| formula | space group | theory | remark | energy of mixing ΔE<sub>mix</sub> (reference states: BaTa<sub>2</sub>S<sub>6</sub> and BaTa<sub>2</sub>Se<sub>6</sub>, both in space group C2/m) [meV per atom] |
|---|---|---|---|---|
| BaTa<sub>2</sub>Se<sub>5</sub>S | Cm | DFT (LDA) | doubtful: it includes the strain energy of another functional's geometry | 4.536 |